Simulation summary

4H-SiC, B_C defect, 4H, C(k) site, neutral charge state, 1 unpaired electron, defect concentration 1 × 10²⁰ cm⁻³, directionally averaged
functional: r2SCAN + T-matrix and Boltzmann transport
remark: this method missed its lab check; leaves out scattering by the defect's spin or reorientation; rough, as its electronic state depends on the k-points; the force constants are rough
reduction of the lattice thermal conductivity at 300 K: 50 %
added thermal resistivity at 300 K: 2.4 m K/kW